Task: estimate the HSE06 on r2SCAN geometries result for an In atom (bonded to 6 O; 2.78 Å from the defect) at interstitial H (charge -1; as a hydroxyl; nearest metals In at 2.6 Å, In at 2.7 Å, In at 2.8 Å, In at 2.9 Å and In at 3.1 Å) in a-InGaO (In:Ga = 3:1) (remark: such values missed their lab check, which had only other elements; a learned potential made the glass; it may ionize in a larger cell; metals trap two of the electrons, and in HSE06 such forms are almost never as stable as charge +1; the sign means little, as η is near 1).
Answer: QCC C_Q for In-115 137 MHz

Task: estimate the r2SCAN result for an In atom (bonded to 4 O; 2.75 Å from the defect) at an O vacancy holding two H (charge +2; as one H on metal and a hydroxyl; the missing O was bonded to 4 In; nearest metals In at 1.9 Å, In at 2.2 Å, In at 2.3 Å, In at 2.5 Å and In at 3.7 Å) in In2O3 in the amorphous state (remark: such values missed their lab check, which had only other elements; a learned potential made the glass; the sign means little, as η is near 1).
Answer: QCC C_Q for In-115 187 MHz and quadrupolar asymmetry parameter η_Q 0.92

Q: What does HSE06 on r2SCAN geometries give for an In atom (bonded to 7 O; to 6 O without the defect; 3.56 Å from the defect) at an O vacancy holding one H (charge -1; as H on metal; the missing O was bonded to 3 In and 1 Ga; nearest metals In at 1.8 Å, In at 2.4 Å, Ga at 2.6 Å, In at 3.5 Å and In at 3.6 Å) in amorphous multicomponent oxide with In, Ga and Zn cations in a mole ratio of 2:1:1 (remark: such values missed their lab check, which had only other elements; a learned potential made the glass; it may ionize in a larger cell; metals trap two of the electrons, and in HSE06 such forms are almost never as stable as charge +1; includes a lasting rearrangement of the glass)?
A: The QCC C_Q for In-115 is 107 MHz.

Q: What does r2SCAN with semicore states give for an In atom (bonded to 5 O at 2.01 to 2.23 Å) in amorphous multicomponent oxide with In, Ga and Zn cations in a mole ratio of 10:1:1 (undefected host, quenched structure no. 2) (remark: such values missed their lab check, which had only other elements; a learned potential made the glass)?
A: The QCC C_Q for In-115 is 384 MHz.

Task: estimate the HSE06 on r2SCAN geometries result for an In atom (bonded to 5 O; to 6 O without the defect; 3.66 Å from the defect) at interstitial H (charge -1; as H on metal; nearest metals Ga at 1.5 Å, Zn at 1.7 Å, Ga at 2.9 Å, Ga at 3.3 Å and Ga at 3.4 Å) in amorphous multicomponent oxide with In, Ga and Zn cations in a mole ratio of 1:4:1 (remark: such values missed their lab check, which had only other elements; a learned potential made the glass; usually not the lowest form at this charge).
Answer: QCC C_Q for In-115 -108 MHz

Q: What does LAK on r2SCAN geometries give for an In atom (bonded to 6 O at 2.11 to 2.36 Å) in amorphous InGaZnO4 (cooled at 270 K/ps) (defect-free, quenched sample 7) (remark: such values missed their lab check, which had only other elements; a learned potential made the glass; the sign means little, as η is near 1)?
A: The QCC C_Q for In-115 is 141 MHz.

Task: estimate the r2SCAN result for an In atom (neighbours O at 2.06, 2.07, 2.10, 2.10 and 2.42 Å; nearest metal Ga at 3.02 Å; 3.28 Å from the defect) at interstitial H (charge +1; as a hydroxyl; nearest metals In at 2.7 Å, In at 2.7 Å, In at 2.7 Å, Ga at 3.0 Å and In at 3.3 Å) in amorphous In-Ga oxide (In:Ga = 1:1) (remark: such values missed their lab check, which had only other elements; a learned potential made the glass).
Answer: QCC C_Q for In-115 -198 MHz and quadrupolar asymmetry parameter η_Q 0.50

Q: What does r2SCAN give for an In atom (bonded to 5 O; 3.48 Å from the defect) at an O vacancy holding one H (charge +1; as H on metal; the missing O was bonded to 3 In and 1 Ga; nearest metals In at 2.2 Å, In at 2.3 Å, Zn at 2.8 Å, In at 2.8 Å and Ga at 3.3 Å) in amorphous multicomponent oxide with In, Ga and Zn cations in a mole ratio of 4:1:1 (remark: such values missed their lab check, which had only other elements; a learned potential made the glass)?
A: The QCC C_Q for In-115 is 212 MHz and the quadrupolar asymmetry parameter η_Q is 0.81.